{"compound": "diamond cubic Si", "space_group": "Fd-3m", "system": "Sn on Si's site next to interstitial Ni, charge +1, spin 1/2, about Cs symmetry, nucleus: Ni with 5 Si at 2.26 to 2.38 Å and 1 Sn at 2.52 Å, part of the defect and with the most spin", "method": "r²SCAN on HSE06 geometries", "remark": "transition-metal guests' couplings missed their lab check; sensitive to the k-mesh; the orbital term is left out, and may be large", "axial ⁶¹Ni hyperfine coupling b (A∥ = a + 2b) [MHz]": 15.4}
{"compound": "cubic diamond (C)", "system": "Ni substitutional, charge +1, spin 1/2, about C2v symmetry, nucleus: Ni with 4 C at 1.75 to 1.78 Å, part of the defect and with the most spin", "method": "r²SCAN on HSE06 geometries", "remark": "transition-metal guests' couplings missed their lab check; the orbital term is left out, and may be large", "axial ⁶¹Ni hyperfine coupling b (A∥ = a + 2b) [MHz]": -45.2}
{"compound": "hexagonal La2O3", "system": "Ni substituting for La, charge 0, spin 3/2, about C3v symmetry, nucleus: Ni with 4 O at 1.86 to 1.94 Å, part of the defect and with the most spin", "method": "r²SCAN on HSE06 geometries", "remark": "transition-metal guests' couplings missed their lab check; the orbital term is left out, and may be large", "axial ⁶¹Ni hyperfine coupling b (A∥ = a + 2b) [MHz]": 18.7}
{"compound": "rutile SnO2", "space_group": "#136", "system": "Ni substituting for Sn, charge -2, spin 1, about D2h symmetry, nucleus: Ni with 6 O at 2.08 to 2.09 Å, part of the defect and with the most spin", "method": "PBEsol on HSE06 geometries", "remark": "transition-metal guests' couplings missed their lab check; not a gapped ground state in this method; the orbital term is left out, and may be large", "axial ⁶¹Ni hyperfine coupling b (A∥ = a + 2b) [MHz]": 2.76}
{"compound": "Si2N2O", "space_group": "#36", "system": "Ni substituting for Si, charge -2, spin 1, about C1 symmetry, nucleus: Ni with 1 O at 1.88 Å and 3 N at 1.93 to 1.96 Å, part of the defect and with the most spin", "method": "r²SCAN on HSE06 geometries", "remark": "transition-metal guests' couplings missed their lab check; the orbital term is left out, and may be large", "axial ⁶¹Ni hyperfine coupling b (A∥ = a + 2b) [MHz]": 8.04}